DFT results

According to PBE, orthorhombic GeTaCSn in Pmm2, orthorhombic (at 15 GPa) has a lattice parameter along the a axis of 3.076 Å, a b-axis lattice constant of 3.449 Å, a lattice parameter c of 6.589 Å, a ρ of 9.130 g/cc, an average nearest-neighbour interatomic distance of 2.192 Å and a shortest Ta–neighbor distance in the first coordination shell of 2.025 Å.
According to rev-vdW-DF2, monoclinic MgSnZn2O4 in Cm, monoclinic (uniaxial [001] strain of +4.5%) has a lattice parameter along the a axis of 4.909 Å, a b-axis lattice constant of 4.218 Å, a lattice parameter c of 10.21 Å, a ρ of 5.485 g/cc, an average nearest-neighbour interatomic distance of 2.046 Å and a shortest Sn–neighbor distance in the first coordination shell of 2.142 Å.
According to r2SCAN, trigonal MoSiC2 in P3m1, trigonal has a lattice parameter along the a axis of 3.112 Å, a lattice parameter c of 5.543 Å, a ρ of 5.290 g/cc, an average nearest-neighbour interatomic distance of 1.930 Å, a shortest Mo–neighbor distance in the first coordination shell of 2.022 Å and a maximum first-shell bond length around molybdenum of 2.118 Å.
At the PBE level, orthorhombic Ba2CaHf3O9 in Amm2, orthorhombic (uniaxial [100] strain of -2.4%) shows a lattice parameter along the a axis of 4.063 Å, a b-axis lattice constant of 5.927 Å, a lattice parameter c of 17.87 Å, a ρ of 7.674 g/cc, an average nearest-neighbour interatomic distance of 2.183 Å and a shortest Ba–neighbor distance in the first coordination shell of 2.847 Å.